Computed values

HfO2 (space group Pca21), (H_i–Al_Hf) defect complex, charge -1, spin 1/2, about C1 symmetry, nucleus: Hf with 7 O at 2.03 to 2.27 Å, 5.91 Å from the atom with the most spin by r2SCAN on HSE06 geometries (remark: hardly checked against measurements for such a metal; this charge is never the stable one; the electron may be partly the host's own; the orbital term is left out, and may be large; the isotropic part lacks core polarization) => ¹⁷⁷Hf Fermi contact hyperfine interaction 12.5 MHz, ¹⁷⁷Hf anisotropic hyperfine parameter b (A∥ = a + 2b) 0.34 MHz